Simulation summary

crystal; case; theory; remark; result
bare TiN(100); "(1,3-cyclohexadiene)(p-cymene)ruthenium adsorbed on a full inhibitor layer of acetylacetone (enol) (bound by Hacac → C5H7O2* + ½ H2; 3.4 per nm²), 1.78 nm² cell, gas at 10 Pa"; transition-state theory on r2SCAN+rVV10; "not checked against measurements; its electronic state is in doubt; with estimated vibrations"; log10 of the equilibrium fractional coverage by the intact molecule, ignoring reactions (250 °C) -8.7
a-HfO2 with an OH site density of 6.7 sites/nm²; "reaction C2H5* + H2O → C2H6O + H* at a full inhibitor layer of iodoethane (bound by EtI → C2H5* + I*; 1.7 per nm²), A = 1.19 nm² per cell"; HSE06-D3(BJ)//r2SCAN+rVV10; "r2SCAN+rVV10 missed its lab check on layers' densities and losses; one patch of a glass that a learned potential made"; "activation barrier (from the adsorbed state) 2.02 eV; transition-state energy (relative to the separated reactants) 1.31 eV; reaction energy (from the separated reactants to the adsorbed products) -0.72 eV"